First-principles data

An Al$_{\mathrm{Mg}}$ center in CaMg$_{3}$N$_{4}$Si (I4$_{1}$/a) (16f site at (0.03, 0.09, 0.56), most favorable growth conditions for the defect) was studied in r²SCAN with HSE06 band edges, where its defect formation enthalpy with the Fermi energy at midgap equals -0.22 eV.